Simulation summary

| crystal | symmetry | case | theory | result |
|---|---|---|---|---|
| MnSe3Sn | R3 | spins ferromagnetic | HSE | largest local magnetic moment (spin contribution) 4.388 μB |
| LiPdSn2 | Fm-3m | on the lattice of LiPdGa2 | WC | lowest optical phonon frequency at Γ (imaginary shown as negative) 177.3 1/cm |
| ReS2Se2W | P3m1 | at 6 GPa | PBE+D3(BJ) | lattice parameter along the a axis 3.129 angstrom; unit-cell parameter c 11.96 angstrom; theoretical density 9.700 g cm⁻³; average nearest-neighbor distance 2.426 angstrom; minimum distance from W to its nearest neighbors 2.387 angstrom; longest W–neighbour distance in the first coordination sphere 2.514 angstrom |
| ordered AlP0.5As0.5 | R3m | at 8 GPa | PET-OMAD-S (machine-learned potential) | atomic volume 20 Å³/atom |